Simulation summary

Crystal; Symmetry; Case; Functional; Remark; Result
CuPt₂S₄; P2/m; -; r2SCANh; -; calculated band gap 0.81 eV
Na₅Ag₃S₄; Pccm; -; DFT (r2SCAN); -; calculated least direct gap 2.34 eV
CaAl2Si2; I4/mmm; (001) surface; DFT (r2SCAN); -; work function 2.41 eV
AgCuAl2Te2Se2; C2; -; r2SCAN+rVV10; -; magnetic moment 0.00 μB per atom
CaHgO₂; R3̄m; -; r2SCAN+rVV10; -; formation energy -1.95 eV per atom
Sb₂TeO₆; C2/c; -; hybrid DFT (HSE06); -; formation energy -0.94 eV per atom
rubidium hexabromouranate(V); R3̄; -; r2SCAN+rVV10; -; "density 4.84 g/cm³; energy above competing phases -51 meV/atom; cohesive energy 3.59 eV/atom"
PdSn2; I41/acd; -; DFT (LDA); -; "shear modulus 36 GPa; Young's modulus 97 GPa"
YAl₃Ge₃; R3̄; -; r2SCAN+rVV10; -; bulk modulus 68 GPa
U₂Tc; Cmmm; -; DFT (r2SCAN); -; volume 18.8 Å³ per atom
Eu₂OsH₅; I4mm; -; DFT (r2SCAN); -; "elongation of the equilibrium shape 1.01; flatness of the equilibrium shape 1; mean surface energy of the equilibrium shape 0.605 J/m²; formation energy of a 5 nm particle -0.499 eV per atom; sphericity of the equilibrium shape 0.85"
BaGaN; Cmcm; -; r2SCAN+rVV10; -; "shear modulus 28 GPa; Young's modulus 73 GPa"
TiIrO₄; Cmmm; neutral oxygen vacancy (VO); DFT (r2SCAN); -; change of the net moment by a vacancy 0.00 μB
Rb₂PrCl₅; Pnma; -; r2SCAN+rVV10; -; formation energy -2.58 eV per atom
ScGaO3; P63cm; (11-20) surface; DFT (r2SCAN); -; adsorption energy of whole H2O in r2SCAN -1.03 eV
CdZn₂Te₃; Cc; -; HSEsol; -; formation energy -0.56 eV per atom
Bi₇AuAs₈S₂₄; P1; -; hybrid DFT (HSE06); -; calculated band gap 0.86 eV
Sc2MoO6; P42/mnm; -; r2SCANh; -; calculated band gap 2.93 eV
(113)-oriented DyPdIn₅ surface; P4/mmm; -; DFT (r2SCAN); -; work function 4.04 eV
ZrGeTe3; C2/m; -; r2SCAN+rVV10; -; bulk modulus 28 GPa
ScZr₂In; I4/mmm; -; DFT (r2SCAN); -; bulk modulus 87 GPa
DyTiSbO₆; P312; -; hybrid DFT (HSE06); 4f levels left out; "calculated least direct gap 4.76 eV; calculated band gap with spin-orbit coupling 4.62 eV"
(010)-oriented AgBi₃ surface; Imm2; -; r2SCAN+rVV10; -; surface energy 0.41 J/m²
Sc₄BS₃; Cmmm; -; r2SCAN+rVV10; -; "shear modulus 77 GPa; Young's modulus 187 GPa"